{"formula": "Cu", "sg": "No. 225", "case": "interstitial C paired with Ag substituting for Cu, supercell of 108 sites, pair distance 4.04 Å, 1 shared host neighbour, C with 6 neighbouring Cu", "xc": "r2SCAN", "remark": "not checked against measurements", "binding energy (positive for attraction) [eV]": 0.008}
{"formula": "one Pt atom on free-standing monolayer InSe with one Se vacancy in the upper face", "xc": "HSE06+rVV10 on r²SCAN+rVV10 geometries", "remark": "the same calculation in r2SCAN+rVV10 missed its lab check", "depth of the deepest binding site below the free-atom energy (positive if bound) [eV]": 7.00, "saddle-point energy for permeation relative to the free atom [eV]": -3.69}
{"formula": "Cd adatom on a free-standing 1T-PtSe2 monolayer containing a single top-layer Se vacancy", "xc": "HSE06+rVV10 on r²SCAN+rVV10 geometries", "remark": "the same calculation in r2SCAN+rVV10 missed its lab check", "depth of the deepest binding site below the free-atom energy (positive if bound) [eV]": 1.64, "saddle-point energy for permeation relative to the free atom [eV]": 0.52, "energy at the most stable site relative to an adatom on the pristine sheet [eV]": -1.38, "energy difference between the penetration transition state and an adatom on the pristine sheet, positive if the transition state is higher [eV]": 0.77}
{"formula": "one Pd atom on a free-standing pristine HfSe2 monolayer with the octahedral 1T structure", "xc": "r²SCAN+rVV10", "remark": "this method missed its lab check", "depth of the deepest binding site below the free-atom energy (positive if bound) [eV]": 3.61, "adsorption energy at the most stable site relative to bulk Pd, negative if more stable than the bulk [eV]": 0.83}
{"formula": "one Au atom on free-standing graphene with a divacancy whose 4 rim atoms each carry one H", "xc": "r²SCAN+rVV10", "remark": "this method missed its lab check", "depth of the deepest binding site below the free-atom energy (positive if bound) [eV]": 0.94, "saddle-point energy for permeation relative to the free atom [eV]": 1.13, "adsorption energy at the most stable site relative to bulk Au, negative if more stable than the bulk [eV]": 2.87, "transition-state energy of through-layer migration, bulk gold as reference [eV]": 4.95, "energy at the most stable site relative to an adatom on the pristine sheet [eV]": -0.44, "energy difference between the penetration transition state and an adatom on the pristine sheet, positive if the transition state is higher [eV]": 1.64}
{"formula": "Ir", "sg": "No. 225", "case": "C-O pair, with C interstitial and O substituting off-center for Ir,, 108-site cell, pair separation 1.30 Å, no common host neighbours, C with 4 and O with 8 Ir neighbours", "xc": "r2SCAN", "remark": "not checked against measurements; may include binding to the vacancy beside O; the interaction reaches far, so further shells and periodic images may matter", "binding energy (positive for attraction) [eV]": 1.238}
{"formula": "one Ga atom on suspended single-layer 1H-MoS2 with two vertically aligned S vacancies, one per face", "xc": "RPBE on r²SCAN+rVV10 geometries", "remark": "the same calculation in r2SCAN+rVV10 missed its lab check", "depth of the deepest binding site below the free-atom energy (positive if bound) [eV]": 1.78, "saddle-point energy for permeation relative to the free atom [eV]": 1.53, "energy at the most stable site relative to an adatom on the pristine sheet [eV]": -1.03, "energy difference between the penetration transition state and an adatom on the pristine sheet, positive if the transition state is higher [eV]": 2.29}
{"formula": "Al", "sg": "Fm-3m", "case": "Ti-B pair (Ti on Al's site and interstitial B), 108-site supercell, 3.18 Å apart, sharing 3 host neighbours, B beside 6 Al", "xc": "PBEsol on rescaled r²SCAN geometries", "remark": "not checked against measurements; takes r2SCAN's k-mesh correction, which is too large for this functional; the interaction reaches far, so further shells and periodic images may matter", "binding energy (positive for attraction) [eV]": -0.235}